Simulation summary

| Compound | System | Theory | Remark | Arrhenius activation energy of desorption of the gaseous product (250 °C) [eV] | Log10 of the rate constant of desorption of the gaseous product in s⁻¹ (250 °C) |
|---|---|---|---|---|---|
| methyl-terminated amorphous SiO₂ with residual OH (2.8 Si-CH₃ and 1.4 OH per nm²), a model of SiOCH | reaction O-H* + Zr(NMe2)4 → O-Zr(NMe2)3* + HNMe2 (Zr(NMe2)4 = tetrakis(dimethylamido)zirconium), 1.45 nm² slab cell, gas phase at 10 Pa | transition-state theory on rev-vdW-DF2//r2SCAN+rVV10 | not checked against measurements; an upper limit; one patch of a glass that a learned potential made; the slab may have a lower form | 0.51 | 12.6 |